Simulation summary

formula  symmetry  system  method  remark  result
orthorhombic Si2N2O (disilicon dinitride oxide)  No. 36  Cu_Si center, charge state -1, total spin 1, approximate point group C1  r²SCAN on HSE06 geometries  -  total spin population on the Cu atoms 0.93 electrons; total spin population on the N atoms 0.85 electrons; total spin population on the O atoms 0.17 electrons; total spin population on the Si atoms 0.05 electrons
interstitial Cl in amorphous In-Ga-Zn oxide (In:Ga:Zn = 3:1:1)  -  at a site where it rests at charge -1 as a chloride ion, with Cl bonded to In at 2.60 Å, In at 2.65 Å, In at 2.85 Å, Fermi level at the conduction band minimum, against ½Cl2  DFT-r2SCAN  a learned potential made the glass; not checked against measurements; one site in one model  defect formation energy E^f[X^q] for q = -1 -0.51 eV
amorphous InGaZnO4 of low density (4.75 g/cm³)  -  In atom (bonded to 4 O at 2.06 to 2.09 Å), defect-free, quenched sample 8  LAK on r²SCAN geometries  such values missed their lab check, which had only other elements; a learned potential made the glass  QCC C_Q for In-115 307 MHz
bare Rh(111)  -  surface Rh atom (bonded to 9 Rh, and to O of the adsorbate; 0.1 Å above the adsorbate-free surface's top heavy atom; one of 2 alike) beside intact adsorbed RuO4, coverage 1.01 per nm²  RPBE ΔSCF on r²SCAN+rVV10 geometries  its lab check passed, but had no case like this; partly dissociated, with a bond stretched by over 18%; at best metastable, as a reacted form is lower  BE(Rh 3d5/2) relative to the Fermi edge with single-line experimental calibration 307.18 eV; Rh 3d5/2 chemical shift referenced to the substrate's own Rh 3d5/2 line -0.04 eV
a single Ru adatom on Cu(111) with Bi in a quarter of its top layer  -  -  r²SCAN+rVV10  this method missed its lab check on metal adatoms; functionals disagree on its spin; the added element's arrangement is assumed; one such structure, met by chance  atomic adsorption energy with respect to the isolated atom, once incorporated into or reconstructing the surface -5.538 eV
unsupported (101) nanosheet comprising 5 cationic layers of t-Hf0.5Zr0.5O2 (P42/nmc)  -  planes indexed in a 3.6 × 3.6 × 5.2 Å lattice, alternating hafnium and zirconium planes, 2 F replacing oxygen at each of 1 site(s) per 45 Å² per face  r²SCAN+rVV10  not checked against measurements  layer-averaged cation Bader charge (cation layer 1, numbered from the side with the higher vacuum level) 2.68 e; layer-averaged cation Bader charge (cation layer 2, numbered from the side with the higher vacuum level) 2.68 e; layer-averaged cation Bader charge (cation layer 3, numbered from the side with the higher vacuum level) 2.68 e; layer-averaged cation Bader charge (cation layer 4, numbered from the side with the higher vacuum level) 2.68 e; layer-averaged cation Bader charge (cation layer 5, numbered from the side with the higher vacuum level) 2.68 e
reaction Br2 + In(OH)2(SbH2)(H2O) → SbH2Br + InBr(OH)2(H2O) in aqueous solution  -  1 mol dm⁻³ in pure water, undissociated forms, no explicit solvent  LC-ωPBE-D3(BJ)/SMD//B3LYP-D4  checked against only a few measurements  Gibbs free energy change for the reaction at 25 °C -242.6 kJ/mol
hydrogen-terminated germanium (111) with one Ge-H bond per top-layer atom  -  etch step (*Ge)3GeH + HBr(g) → (*Ge)2GeHBr + *GeH (HBr breaking the Ge-Ge back bond), computational cell spanning 1.25 nm² in the surface plane  transition-state theory on RPBE//r²SCAN+rVV10  r2SCAN+rVV10 missed its lab check on barriers  log10 reaction rate (s⁻¹ per free site, from gas, 1 Torr, 25 °C) -27.8; log10 reaction rate (s⁻¹ per free site, from gas, 1 Torr, 250 °C) -14.5; log10 reaction rate (s⁻¹ per free site, from gas, 1 Torr, 600 °C) -7.3
amorphous indium gallium oxide with an atomic In:Ga ratio of 1:5  -  O atom (bonded to 1 In and 2 Ga; 2.54 Å from the defect) at an O vacancy holding one H (charge +1; as H on metal; the missing O was bonded to 1 In and 3 Ga; nearest metals Ga at 2.0 Å, In at 2.3 Å, Ga at 2.4 Å, Ga at 2.9 Å and In at 3.6 Å)  HSE06 on r²SCAN geometries  such values missed their lab check; a learned potential made the glass  ¹⁷O QCC (C_Q) 4.75 MHz
water attack on Si(GeH3)2(OH)–H (molecular model of SiGe) with Si–H bond scission in the aqueous phase  -  3 additional explicit water molecules, pure water, associative mechanism  LC-ωPBE-D3(BJ)/SMD//B3LYP-D4  this method missed its lab check; in ωB97M-V/SMD it lies below a neighboring minimum, so is no barrier from that side  Gibbs activation energy ΔG‡ of TS1 measured from the separate reactants (2 H transfers with formation of the Si-O bond, 25 °C) 88.3 kJ/mol
the reaction Mo(C2H5)F4* → MoF4* + C2H5* on Mo(110)  -  -  harmonic transition-state theory on rev-vdW-DF2  this method missed its lab check on barriers; DFT didn't follow the whole path  log10 of the forward rate constant in s⁻¹ at 200 °C 10.9; log10 of the forward rate constant in s⁻¹ at 300 °C 11.4; log10 of the forward rate constant in s⁻¹ at 400 °C 11.7; log10 of the backward rate constant in site⁻¹ s⁻¹ at 300 °C and unit coverages 4.6
MoNBr(ad) → MoBr(ad) + N(ad) on β-Mo2N(001) (Mo/N-terminated)  -  -  harmonic transition-state theory on optB88-vdW//rev-vdW-DF2  the same calculation in rev-vdW-DF2 missed its lab check on barriers; the surface itself rearranges  log10 of the forward rate constant in s⁻¹ at 200 °C 5.2; log10 of the forward rate constant in s⁻¹ at 300 °C 6.5; log10 of the forward rate constant in s⁻¹ at 400 °C 7.5; log10 of the backward rate constant in site⁻¹ s⁻¹ at 300 °C and unit coverages 10.1
the aqueous equilibrium [Ni(H2O)6]²⁺ + CHN4⁻ ⇌ [Ni(CHN4)(H2O)5]⁺ + H2O  -  ligand, in any protonation state: tetrazolate  ωB97M-V/C-PCM//B3LYP-D4 with no outer waters  the same calculation in ωB97M-V/SMD missed its lab check  common logarithm of the equilibrium binding constant at 25 °C 9.3
gaseous TeO3  -  name: tellurium trioxide  ωB97M-V without VV10//ωB97X-D3(BJ)  -  permanent dipole moment (PDM) 0.01 D
hydroxylated (-111) face of monoclinic-phase HfO2 with singly coordinated OH at 2.3 nm⁻² and bridging OH at 2.3 nm⁻²  -  band of the O-H stretch of weakly hydrogen-bonded OH bonded to Hf (one mode per cell) at the reacting site after the step Mo(CO)6 → Mo(CO)5* + CO, cell covering 1.3 square nanometres  rev-vdW-DF2  not checked against measurements; the product may have lower forms  IR intensity per cell with the field normal to the surface 8.4 km/mol
single gas-phase pair of neutral Cr and Au atoms  -  lowest state found, φ defined by V(r) = (Z_1Z_2e²/4πε_0r)φ(r)  scalar-relativistic r²SCAN  not checked against measurements  interatomic screening function at 0.7 Å separation 0.0189; interatomic screening function at 0.8 Å separation 0.0125; interatomic screening function at 0.9 Å separation 0.00840; interatomic screening function at 1 Å separation 0.00576; interatomic screening function at 1.1 Å separation 0.00398; interatomic screening function at 1.2 Å separation 0.00278
gaseous SiMe(OH)  -  name: hydroxo(methyl)silicon  ωB97M-V//ωB97X-D3(BJ)  more diffuse functions might bind the anion more; the ion is at best metastable  silicon 3p content of the orbital containing the added electron in the relaxed negative ion 84 %; oxygen 2p content of the orbital containing the added electron in the relaxed negative ion 7 %; portion of the geometry-optimised anion's extra-electron orbital falling outside the shells occupied in the free atoms 6 %; excess-electron orbital RMS radius (optimised anion) 2.3 Å
NaCl-type MgO with 8 Ca substituted for Mg per 16 formula units  -  stress-free P1 structure, one SQS configuration, axes of the pseudocubic cell with a ≤ b ≤ c  PBEsol on r²SCAN+rVV10 geometries  not checked against measurements  avg. Ca Born effective charge (BEC, aa component) 2.33 e; avg. Ca Born effective charge (BEC, bb component) 2.35 e; mean cc component of the Born effective charge tensor of Ca 2.35 e; avg. Mg Born effective charge (BEC, aa component) 2.08 e; avg. Mg Born effective charge (BEC, bb component) 2.07 e; mean cc component of the Born effective charge tensor of Mg 2.07 e
hydroxyl-terminated α-Al2O3(0001) (15.3 μ-OH/nm²)  -  band of the wag of SiH2 bonded to Cl and O (mixed with the scissor of SiH2 bonded to Cl and O; bend of OH bonded to two Al; one mode per cell) at the reacting site after the step O-H* + SiH2Cl2 → O-SiH2Cl* + HCl, cell covering 1.4 square nanometres  DFT-PBEsol  not checked against measurements; the product may have lower forms  IR intensity per cell with the field normal to the surface 2.9 km/mol
gas-phase EI fragmentation pathway NbO2F + e⁻ → NbOF + O⁺ + 2e⁻  -  -  r²SCAN-D4//ωB97X-D3(BJ)  not checked against measurements  0 K thermochemical threshold energy 20.55 eV
gaseous AsH2Br  -  -  PBE0-D3(BJ)  -  dipole moment of the molecule, μ 1.82 D; HOMO energy level -7.65 eV; computed ΔE_HOMO-LUMO 5.87 eV; ZPE 42.5 kJ/mol; standard entropy S° at 298 K 280 J/(mol K); ω of the strongest IR band (harmonic) 2180 1/cm
Co  P63/mmc  cleavage through a sheet of Cu on Co sites in the (0001) plane, 4.78 Cu per nm² or 1 per 4 primitive cells of the plane, neutral cell, cut between atomic planes 1.98 Å apart  r²SCAN on rescaled PBEsol geometries  not checked against measurements  change in rigid work of separation per Cu atom relative to the pure crystal -0.27 eV; maximum traction under rigid separation (estimated at the PBEsol peak-traction opening) 32.9 GPa; relative change in cohesive strength vs. the pure crystal (estimated at the separation where the PBEsol traction peaks) -5.2 %
fcc Ir(111) under a thin melt-quenched Ta layer  -  layer of 26 atoms per nm², mean of 2 samples, 102 Å² surface cell  DFT-r2SCAN  not checked against measurements; a learned potential made the layer; so thin a layer can crystallize, which makes the result depend on the cell  fraction of reflected electrons with conserved in-plane wavevector 0.42; fraction of electrons reflected into a different band 0.50
gas-phase reaction SiMe3(StBu) → SiMe3(SH) + Me2C=CH2  -  -  PBE0-D3(BJ)  -  absolute wavenumber of the transition state's imaginary normal mode 1102 1/cm; breaking C-H bond length in the transition state 1.208 Å; breaking S-C bond length in the transition state 2.870 Å; interatomic distance between sulfur and hydrogen in the transition state, for the bond that forms 1.952 Å